formula, system, method, remark, result
α-cristobalite SiO2(101) with 4.9 single silanols per nm², "etch step (*O)SiF3 + H2O(g) → *OH + SiF3(OH)(g) (H2O breaking the last Si-O back bond), 1.63 nm² cell", r²SCAN+rVV10, this method missed its lab check on barriers, forward barrier from the adsorbed state 1.21 eV; energy of the transition state with respect to the infinitely separated reactants 0.61 eV; backward barrier from the surface-bound products 0.97 eV
2×1-reconstructed Si(100) with both atoms of each dimer terminated by one H apiece, "reaction Hf(MeCp)2Me2 → Hf(MeCp)2Me* + Me* (opening one of the surface's Si-Si bonds; Hf(MeCp)2Me2 = dimethylbis(methylcyclopentadienyl)hafnium), slab cell with a surface area of 1.18 nm²", HSE06-D3(BJ)//r²SCAN+rVV10, r2SCAN+rVV10 missed its lab check on barriers; a lower path may exist; a structure isn't fully relaxed; crowded by its periodic images, activation energy E_a referenced to the adsorbed state 1.73 eV; energy of the transition state with respect to the separated reactants 0.98 eV
Si₀.₅Ge₀.₅(100)-2×1 with one Cl saturating the dangling bond of each dimer atom, "etch step (*Si)GeCl3 → *SiCl + GeCl2(g) (GeCl2 leaving; once the site has reacted with 2 HCl), starting coordination of the Ge site: 3 Cl at 2.15, 2.16, 2.16 Å + 1 Si at 2.45 Å, scissile bonds 2.16 and 2.45 Å, A_cell = 1.22 nm²", rev-vdW-DF2//r²SCAN+rVV10, r2SCAN+rVV10 missed its lab check on barriers; includes the strain of a crowded layer; one random arrangement of the alloy, forward barrier height ΔE‡ 0.63 eV